DFT results

Na2LiCoH6 in Fm-3m, (110) surface, 4.9 Å film
functional: r²SCAN
E_surf: 0.7 J/m^2